In6MnZr3 (space group No. 6) by r2SCAN meta-GGA -> electronic DOS in a window of about ±0.4 eV centered on the Fermi energy 0.469 states/eV per atom, DOS spin polarization near E_F -11.66 %, maximum site-projected spin moment 4.084 Bohr magnetons, energy relative to the composition-weighted average of Mn2In3 and Zr2In3 in their P4/m forms -0.620 meV atom⁻¹
ordered Mg0.5Hg0.5S(010) surface (space group No. 26), 21.0 Å film by vdW-DF -> electron affinity (EA) 4.35 eV
Ba3Pd7In2 (space group C2/m), Pb substituting for In, 1 in 6 by PET-OMAD-S (machine-learned potential) -> substitutional energy 0.66 eV
GaAl7As8 (space group Amm2), neutral As-on-Al antisite (site 1 of 4), 64-atom cell by r2SCAN meta-GGA -> average outward displacement of the defect's nearest neighbors 0.147 angstrom, maximum host-atom displacement 0.158 angstrom